{"formula": "SrLaMg2", "sg": "Fm-3m", "xc": "r²SCAN", "unscreened Drude plasma energy [eV]": 3.44, "lowest plasmon excitation energy [eV]": 9.69, "plasmonic figure of merit −ε′/ε″ at 633 nm": 0.44, "percentage of solar radiation absorbed by an opaque slab [%]": 41, "VLT (10 nm film) [%]": 39, "absorptive part ε2 of the interband dielectric function averaged from 800 to 2500 nm": 29}